Computed values

CoCuAuNi2 (space group P4mm) (1 + 1 superlattice) was studied in MACE-MPA-0 (machine-learned potential), where its bulk modulus B$_0$ equals 157 GPa.
Within r²SCAN-L, hexagonal chromium monocarbide (space group P6$_3$/mmc) (remark: doubtful: it includes the strain energy of another functional's geometry) is found to have a ΔH$_f$ of 0.0 eV/atom.
HgSnSe (space group Cmme) was studied in HSE06, where its density of electronic states g(E) within roughly 0.4 eV on either side of the Fermi level equals 0.121 states/eV per atom.
Within BEEF-vdW, tetragonal ordered RbSr$_{0.5}$Ca$_{0.5}$As (space group P$\bar{4}$m2) is found to have a ΔH$_f$ of -0.8 eV/atom.
tetragonal Ti$_2$Tc$_2$NiPdAl$_2$ (space group P$\bar{4}$m2) (2:2 superlattice) was studied in PBEsol, where its ΔH$_f$ equals -0.6 eV/atom.
monoclinic ordered CaMg$_2$Se$_{1.5}$S$_{1.5}$ (space group P2/m) (1:1 superlattice) was studied in PBEsol, where its ΔH$_f$ equals -1.6 eV/atom.
hexagonal NpAlGa (space group P6/mmm) (1:1 superlattice) was studied in LDA, where its total magnetic moment per atom equals 1.1 μ_B/atom.
Within PET-OMat-S (machine-learned potential), monoclinic Cr$_2$TiTe$_2$Se$_2$ (space group Cm) (1:1 superlattice) is found to have a bulk modulus B$_0$ of 48 GPa.